Calculated properties

| Compound | Method | Remark | Result |
|---|---|---|---|
| Nb adatom on Cu(100) | PBEsol | the same calculation in r2SCAN+rVV10 missed its lab check on barriers | lowest hopping diffusion barrier 0.653 eV; exchange diffusion barrier with a surface atom 0.604 eV |
| Al/Rh(111) (single adatom, 1.5% biaxial tensile strain) | RPBE | not checked against measurements | lowest hopping diffusion barrier 0.207 eV |
| a single Pt adatom on Si(111), with one Cl on each top Si atom | r²SCAN+rVV10 | this method missed its lab check on barriers; the adatom is metastable, as it's lower once it enters or rearranges the surface; it may sink or react before it hops; it lies within the top layers, so is no ordinary adatom; the saddle lies beneath the surface | lowest hopping diffusion barrier 0.437 eV |
| Sb adatom on Pt(100) | PBEsol | the same calculation in r2SCAN+rVV10 missed its lab check on barriers | lowest hopping diffusion barrier 1.219 eV |
| Au/Ag(111) (single adatom, 3% biaxial compression) | r²SCAN+rVV10 | not checked against measurements | lowest hopping diffusion barrier 0.054 eV |
| a single Ga adatom on monolayer MoTe2 | PBEsol | the same calculation in r2SCAN+rVV10 missed its lab check on barriers | lowest hopping diffusion barrier 0.211 eV |
| a single Cu adatom on monolayer WSe2 under 3% of biaxial tension | r²SCAN+rVV10 | this method missed its lab check on barriers | lowest hopping diffusion barrier 0.298 eV |